First-principles data

Formula, Symmetry, Case, Functional, Remark, Result
a-InGaO (In:Ga = 1:2), -, "random O atom, without defects", LAK with a full core hole on r²SCAN geometries, such values missed their lab check; a learned potential made the glass, "mean O K-edge onset energy of the 8 sites coordinated by 2 In and 2 Ga (at a cross section of 0.25 Mb, 1 eV broadening, aligned to the experimental ZnO peak) 532.24 eV; mean O K-edge onset energy of the 4 sites coordinated by 3 In and 1 Ga (at a cross section of 0.25 Mb, 1 eV broadening, aligned to the experimental ZnO peak) 532.02 eV; mean O K-edge onset energy of the 21 sites coordinated by 1 In and 2 Ga (at a cross section of 0.25 Mb, 1 eV broadening, aligned to the experimental ZnO peak) 532.41 eV; normalized first moment of the O K-edge absorption spectrum over 528–548 eV (1 eV broadening, calibrated to the measured ZnO peak, 64-site average) 538.65 eV; min E_centroid across 64 sites for O K-edge XAS (528–548 eV, 1 eV broadening, calibrated on the measured ZnO peak) 537.95 eV; centre of gravity of the oxygen K-edge X-ray absorption from 528 to 548 eV, with 1 eV broadening and the energy scale set by the measured ZnO peak, largest of 64 site values 539.51 eV"
atomic I adsorbed on Ni/Si-terminated NiSi(111) precovered with 0.6 iPr-dad per nm², -, "1.54 nm² cell, iPr-dad: 1,4-diisopropyl-1,4-diazabutadiene", optB88-vdW//rev-vdW-DF2, the same calculation in rev-vdW-DF2 missed its lab check on clean surfaces; the clean surface's cell may differ in width, coverage-induced change in adsorption energy from the clean surface (positive if weaker) -0.11 eV
adsorbate-free wurtzite-structure ZnO(10-10), -, "ordered monolayer of the carboxylic acid C11H5F17O2 (R-COOH → RCOO* + H*, R = 1H,1H,2H,2H-perfluorodecyl, H* on a surface anion), 2.39 molecules/nm², 2 per cell", optB88-vdW on rev-vdW-DF2 geometries, this kind of calculation missed its lab check; such changes were mostly too negative, coating-induced vacuum level shift without band bending 0.11 eV
titanium nitride, "Fm-3m, No. 225", "Cu atom adsorption on the (100) surface, bulk-terminated stepped (501) surface with steps along [010] and 10.5 Å wide terraces, Cu adsorbed at the terrace centre at one atom per 8.4 Å of step, bonded to 1 N and 3 Ti of the terrace", DFT (PBEsol), -, height relative to the unrelaxed terrace 1.93 Å; d_min(Cu-N) 1.97 Å
"Ge(111), with one F on each top Ge atom", -, "etch step (*Ge)3GeF + H(g) → (*Ge)2GeHF + *Ge• (H• breaking the Ge-Ge back bond), 1.25 nm² cell", r²SCAN+rVV10, not checked against measurements; a structure isn't fully relaxed, relative energy of the product (separated reactants = 0) -1.08 eV
AlTi2N, "P6_3/mmc, No. 194", "Zn diffusion by exchange with a vacancy, on the Al sublattice, in a pair with one Al vacancy", optB86b-vdW on r²SCAN geometries, not checked against measurements; activation energies built on it missed their lab check, "migration barrier within the (001) plane 0.70 eV; E_saddle,max (solute hops) − E_min (solute–vacancy pair) 0.64 eV"
amorphous Si3N4 surface with 4.3 F/nm² and 4.3 NH/nm², -, "etch step (*N)2(*NH)SiF + HF(g) + H2O(g) → (*N)(*NH)SiF2 + *NH + H2O(g) (HF breaking the Si-N back bond (to *N), with H2O as the proton's relay), Si site with initial bond lengths Si-F 1.59 Å and Si-N 1.69, 1.80, 1.84 Å, breaking the 1.80 Å bond, 1.16 nm² cell", HSE06-D3(BJ)//r²SCAN+rVV10, "not checked against measurements; a ligand bridges two atoms, which the equation doesn't show; its edge-sharing tetrahedra may be unusually reactive; one patch of a glass that a learned potential made; one site of one small amorphous model; the surface is metastable, as it has a lower form", energy of the separated products relative to the separated reactants -0.28 eV
bare Rh(111), -, "ordered monolayer of the alcohol C10H5F17O (R-OH → RO* + ½ H2, R = 1H,1H,2H,2H-perfluorodecyl), 2.3 molecules per nm², 1 per cell", r²SCAN+rVV10 on rev-vdW-DF2 geometries, this kind of calculation missed its lab check; such changes were mostly too negative, work function change upon coating -0.02 eV
α-Ga2O3 (R-3c) with Sb on 3.12% of the Ga sites (1.3×10²¹ cm⁻³), -, "periodic array of neutral dopants, at the undoped r2SCAN lattice, no spin-orbit coupling", TASK on r²SCAN geometries, not checked against measurements, "calculated in-gap impurity band centroid above the valence band edge 2.90 eV; calculated lowest energy of the dopant-induced band in the gap, referenced to the top of the valence band 2.72 eV; calculated upper limit of the impurity-induced band of gap states above the valence band maximum (VBM) 2.95 eV; occupancy of the in-gap impurity band 100 %; projection of the in-gap impurity band onto the Sb atom 35 %; degree of localisation of the in-gap impurity band on the atoms neighbouring Sb 54 %"
4-layer GaS with stacking sequence AbbA-BccB-CbbC-AccA, -, "site letters run upward through the stack, cations lowercase and anions uppercase", optB86b-vdW, not checked against measurements, "electrostatic potential offset of layer 2 relative to layer 1 (averaged over each layer's atoms, layers labelled from the bottom) -7.3 mV; electrostatic potential offset of layer 3 relative to layer 2 (averaged over each layer's atoms, layers labelled from the bottom) 0.0 mV; electrostatic potential offset of layer 4 relative to layer 3 (averaged over each layer's atoms, layers labelled from the bottom) 7.4 mV"
formation of CH2* and O* from HCHO* on the Mo(110) slab with Cp preadsorbed at a surface density of 2.3 nm⁻², -, lateral cell area: 1.75 nm², harmonic transition-state theory on r²SCAN+rVV10//rev-vdW-DF2, the same calculation in rev-vdW-DF2 missed its lab check on clean surfaces' barriers; any barrier to entering the layer is left out, "base-10 logarithm of the reaction probability per incident gas molecule at 300 °C, if not blocked by the layer 0.0"
α-Al2O3, R-3c, "La on Al's site next to interstitial O, charge -1, spin 1/2, about C1 symmetry, nucleus: O with 3 Al at 1.79 to 1.86 Å and 1 La at 2.55 Å, 2.13 Å from the atom with the most spin", r²SCAN on HSE06 geometries, this charge is never the stable one; in a test radical the isotropic part was over 25% off the all-electron value, ¹⁷O Fermi contact term -27.2 MHz; ¹⁷O dipolar hyperfine coupling T (A∥ = a_iso + 2T) -10.7 MHz
water-induced Si–O bond scission in aqueous Si(OH)2F-OSi(OH)3 (a molecular model of SiO2), -, "2 additional explicit water molecules, pure water, associative mechanism", DLPNO-CCSD(T)/CBS//B3LYP-D4 plus ωB97M-V/SMD solvation, this method missed its lab check, "Gibbs free energy of the reactant complex relative to the separated reactants at 25 °C 6.4 kJ/mol; first transition-state free energy referenced to the reactants at infinite separation (silicon–oxygen bond formation, 25 °C) 36.5 kJ/mol; relative free energy ΔG of the adduct IM1 at 25 °C (separated reactants taken as zero) 36.5 kJ/mol; ΔG(separated reactants → adduct Int2) at 25 °C 70.8 kJ/mol; Int3 adduct free energy vs. free reactants (25 °C) 58.4 kJ/mol; relative Gibbs energy of TS4 (Si-O bond breaking, 25 °C, separated reactants set to zero) 59.0 kJ/mol"
gaseous Hf(SiH3)(OMe)3, -, name: trimethoxo(silyl)hafnium, binary-encounter-Bethe (BEB) theory on G0W0 levels//ωB97X-D3(BJ), not checked against measurements, Maxwellian-averaged ionization rate coefficient at an electron temperature of 2 eV 7.8e-16 m³/s; Maxwellian-averaged ionization rate coefficient at an electron temperature of 3 eV 5.8e-15 m³/s; Maxwellian-averaged ionization rate coefficient at an electron temperature of 5 eV 3.5e-14 m³/s; Maxwellian-averaged ionization rate coefficient at an electron temperature of 10 eV 1.7e-13 m³/s
ditantalum silicide, "I4/mcm, No. 140", "freestanding 0.48-nm-diameter nanowire oriented along the [110] direction, 10 atoms per unit cell, composition Ta6Si4", PBEsol on rescaled r²SCAN geometries, -, density of states at the Fermi level 0.679 states/(eV atom)
Al0.25Ga0.75N/Si3N4 heterostructure formed on the polar surfaces of Al0.25Ga0.75N, -, Al atom (bonded to 4 N at 1.80 to 2.00 Å; 1.8 Å from the defect's centre; 1.3 Å into the Al0.25Ga0.75N from the interface at the N face (000-1) of Al0.25Ga0.75N) at an N dangling bond (backed by two Al and one Ga) (charge -1; 0.9 Å into the Al0.25Ga0.75N from the interface at the N face (000-1) of Al0.25Ga0.75N) in a stack, PBEsol ΔSCF on HSE06 geometries, atoms' shifts narrowly missed their lab check; one small model of the interface; the frozen core made Al's shifts 12% off in test molecules, Al 2p CLS vs. the same atom with the defect absent -0.99 eV; initial-state component of the Al 2p CLS vs. the same atom in the defect-free cell -0.96 eV; final-state term of ΔE_B(Al 2p) relative to the same atom in the defect-free model -0.03 eV
silicon carbide, "F-43m, No. 216", "under equibiaxial tensile strain in the (110) plane, relaxed along the normal", HSE06 on r²SCAN geometries, not checked against measurements, ideal strength under biaxial loading estimated at the strain where the r2SCAN stress–strain curve peaks 48.9 GPa
gaseous W(CO)5(PMe3), -, name: pentacarbonyl(trimethylphosphine)tungsten, binary-encounter-Bethe (BEB) theory on G0W0 levels//ωB97X-D3(BJ), not checked against measurements, total electron-impact ionization cross section at 50 eV 32.5 Å²; total electron-impact ionization cross section at 70 eV 34.8 Å²; total electron-impact ionization cross section at 100 eV 34.3 Å²; total electron-impact ionization cross section at 200 eV 27.8 Å²; total electron-impact ionization cross section at 500 eV 16.6 Å²; total electron-impact ionization cross section at 1000 eV 10.2 Å²
sublimation 1/2 Al2(C11H23NO3)2(Me)2(s) → AlC12H26NO3(g) (C11H23NO3 has SMILES COCCN(CC(C)(C)[O-])CC(C)(C)[O-]), -, "molecular crystal in the P-1 structure, primitive cell of 1 formula unit", PBE0-D4//rev-vdW-DF2, the same calculation in rev-vdW-DF2 missed its lab check on differences between like compounds, E_sub (no ZPE or thermal corrections) 174.1 kJ/mol; ΔH_subl at T = 298 K 167.2 kJ/mol
the aqueous cleavage of the Ge-Ge bond of Ge(GeH3)(OH)2-GeH3 (a cluster model of germanium) by HF2⁻, -, "3 further explicit waters, etchant at 1 mol/L, associative path", ωB97M-V/C-PCM//B3LYP-D4, this method missed its lab check, "relative free energy ΔG of the adduct IM1 at 25 °C (separated reactants taken as zero) 29.4 kJ/mol; free energy of the second transition state (Ge–Ge bond breaking) with respect to the isolated reactants at 25 °C 100.8 kJ/mol; second-intermediate free energy referenced to the free reactants (bond broken, entering group bonded to the centre, 25 °C) 100.3 kJ/mol; Gibbs free energy of TS3 (H transfer) relative to the separated reactants at 25 °C 108.3 kJ/mol"
a regular Si-Si bond with added S near the interface of Si4O5N2 on Si(001), -, 1.0 Å into the Si from interface 1, r2SCAN meta-GGA, one site in one model; shallow levels aren't counted, q for all E_F within the Si band gap 0.00 e
the reaction Ru(cod)(CO)3* → Ru(cod)(CO)2* + CO* on Ru(0001) precovered with 7.5 NH per nm², -, "1.59 nm² cell, cod: 1,5-cyclooctadiene", optB88-vdW//rev-vdW-DF2, the same calculation in rev-vdW-DF2 missed its lab check on clean surfaces' barriers; it may split as it lands; the layer has a lower arrangement that the search missed, reaction barrier measured from the adsorbed reactant 0.04 eV
"near-interfacial V_O in an amorphous ZrO2/SiO2 bilayer, both layers amorphous", -, "1.3 Å into a-ZrO2 from interface 2, 3 Zr neighbors, E_F = E_VBM(a-ZrO2), O2 molecule reference", HSE06 hybrid DFT, one site in one model; the defect moves or rebonds away from this site; a nearby site is lower; a lower state of another sort isn't counted; a lower structure may be missing; not checked against measurements, E_f (q = +2) -3.80 eV
N vacancy close to the SiO2/Al0.25Ga0.75N interface for the two polar orientations of Al0.25Ga0.75N, -, "5.9 Å into the Al0.25Ga0.75N from interface 2, the N face, (000-1), of Al0.25Ga0.75N against SiO2, total charge +1, reaction: the N vacancy + H2 → 2 H on its cations", r2SCAN meta-GGA, "one path at one site in one model; the H2 is bound to the site; the start was held apart, and is no minimum; a doubtful saddle; no saddle lies above both ends; not checked against measurements", "E_a,fwd 0.00 eV"